DFT results

compound; theory; remark; activation barrier from the adsorbed reactant [eV]
splitting of Ru(C2H5)(CO)2* into co-products Ru(C2H5)(CO)* and CO* on the (0001) face of ruthenium; optB88-vdW//rev-vdW-DF2; the same calculation in rev-vdW-DF2 missed its lab check; 0.22